{"formula": "BaTiO", "sg": "P2", "xc": "r²SCAN", "crystal density [g/cm³]": 3.68, "crystal binding energy relative to isolated atoms [eV/atom]": 5.05, "total DOS at the Fermi energy [per eV per atom]": 0.55}
{"formula": "OsSe6", "sg": "No. 14", "xc": "r2SCAN+rVV10", "ΔE_f [eV/atom]": 0.02}
{"formula": "RuVO5", "sg": "P4/n", "xc": "r2SCAN+rVV10", "maximum atomic magnetic moment μ_max [μB]": 1.15, "saturation magnetization [T]": 0.00, "energy of the lowest non-ferromagnetic order relative to the ferromagnetic state [meV per magnetic atom]": -198}
{"formula": "CoGaO3", "sg": "No. 148", "case": "without spin polarization", "xc": "r2SCAN+U", "atomic volume [Å³ per atom]": 9.1}
{"formula": "Ni2PdSnO5", "sg": "No. 8", "xc": "r2SCAN+U+rVV10", "maximum atomic magnetic moment μ_max [μB]": 1.66, "saturation magnetization [T]": 0.00, "energy of the lowest non-ferromagnetic order relative to the ferromagnetic state [meV per magnetic atom]": -40}
{"formula": "BiCuVO6", "sg": "No. 162", "xc": "r2SCAN+rVV10", "remark": "the magnetic order is undecided", "magnetization M [μ_B/atom]": 0.11}
{"formula": "BaCa2MnPHF4 (101) surface", "sg": "No. 129", "xc": "r²SCAN", "surface energy γ [J m-2]": 0.74}
{"formula": "FeHf2ZrN5", "sg": "No. 63", "xc": "r²SCAN", "maximum atomic magnetic moment μ_max [μB]": 3.59, "saturation magnetization [T]": 0.00, "magnitude of the spin polarization at the Fermi level [%]": 0.00, "energy of the lowest non-ferromagnetic order relative to the ferromagnetic state [meV per magnetic atom]": -18}
{"formula": "Li15Mn4O(PO4)3P4 (106) surface", "sg": "No. 111", "xc": "r²SCAN", "remark": "may be polar", "surface energy γ [J m-2]": 0.94}
{"formula": "CrMn4C3", "sg": "Cmcm", "xc": "GGA-PBEsol", "remark": "the magnetic order is undecided", "maximum atomic magnetic moment μ_max [μB]": 0.76, "saturation magnetization [T]": 0.00, "magnitude of the spin polarization at the Fermi level [%]": 0.00, "energy of the lowest non-ferromagnetic order relative to the ferromagnetic state [meV per magnetic atom]": -3}
{"formula": "K2IF", "sg": "No. 129", "xc": "r²SCAN", "crystal density [g/cm³]": 2.99, "crystal binding energy relative to isolated atoms [eV/atom]": 3.27}
{"formula": "Mn5Ge3C", "sg": "P63/mcm", "xc": "r²SCAN", "rigidity modulus [GPa]": 75, "Young's modulus (Y) [GPa]": 186}